Calculated properties

Compound & Symmetry & Case & Theory & Remark & Result \\
\hline
Ca2MoO5 & C2 & -1.5% biaxial strain in the (001) plane & mTASK & - & calculated direct band gap 4.143 eV \\
Cd$_5$ZnSSe$_5$ & P3m1 & - & LDA+U & - & hole effective mass (harmonic mean over directions) 0.143 m₀ \\
Re3SSe5 & Cm & - & r2SCAN+rVV10 & - & calculated energy gap 0.00 eV \\
Sc4Ru3Pd & I4/mmm & - & HSE06 & - & calculated energy gap 0.00 eV \\
Ba$_5$Bi$_2$O$_2$ & P4/mmm & - & SCAN & - & conduction-band effective mass 0.18 m₀ \\
Mo$_2$VSe$_2$Te$_4$ & P3m1 & biaxial ε$_∥$ = -1%, (0001) plane & rev-vdW-DF2 & - & net magnetic moment μ 0.09 μB per atom \\
LaPtPb$_2$Si & I4mm & - & r2SCAN+SOC & - & N(E) within ~0.2 eV of E$_F$ 0.303 states/eV per atom \\
CsAgBr$_2$ & P4/nmm & - & PET-OMAD-S (machine-learned potential) & - & B$_0$ 19 GPa \\
Ti3Co2Cu & P4/mmm & +1.5% shear strain between [001] and [100] & r2SCAN & - & average nearest-neighbour interatomic distance 2.557 Å; minimum first-shell coordination distance d$_{min}$ of Co 2.540 Å; maximum distance from Co to its first-shell neighbors 2.582 Å \\
C14H14I2N2OZn & P-1 & - & r2SCAN+D3(BJ)-ATM & doubtful & conduction-band effective mass 6.35 m₀ \\
Mn$_4$AuC$_2$As & P-6m2 & - & r2SCAN & - & single-crystal elastic constant C33 188.7 GPa; single-crystal elastic constant C44 79.37 GPa; largest single-site spin moment (m$_{max}$) 2.734 μ_B; ν$_{VRH}$ 0.275; longitudinal wave velocity of the polycrystalline aggregate 5.113 km s⁻¹; polycrystalline transverse sound velocity 2.849 km s⁻¹ \\
GaB2N2P & P3m1 & - & PBEsol & - & ΔH$_f$ -0.40 eV/atom \\
BaAuAgGe2 & I-4m2 & - & LDA+SOC & - & N(E) within ~0.2 eV of E$_F$ 0.364 states/eV per atom \\
InScN$_2$ & P-3m1 & - & LDA & doubtful: it includes the strain energy of another functional's geometry & ΔH$_f$ -1.08 eV/atom \\
Hg$_2$SiTe$_4$ & P1 & - & PET-MAD-S 1.6 (machine-learned potential) & - & volume 34.8 Å^3/atom \\
ZrFeCo$_4$ & F-43m & - & EAM (force field) & - & volume 12.6 Å^3/atom \\